We ran r2SCAN+rVV10 on the reaction O-H* + HfCp(NMe2)3 → O-Hf(C5H5)(NMe2)2* + HNMe2 (HfCp(NMe2)3 = (cyclopentadienyl)tris(dimethylamido)hafnium) at a full inhibitor layer of ethanethiol (bound by EtSH + OH* → C2H5S* + H2O; 3.3 per nm²), less one molecule per cell, on amorphous HfO2 with 6.7 OH per nm² (1.19 nm² cell) (remark: one patch of a glass that a learned potential made) and found that its transition-state H–N distance (reacting atoms) is 1.39 angstrom, its transition-state Hf–O distance (reacting atoms) is 2.35 angstrom, its transition-state O–H distance (reacting atoms) is 1.16 angstrom and its transition-state Hf–N distance (reacting atoms) is 2.28 angstrom.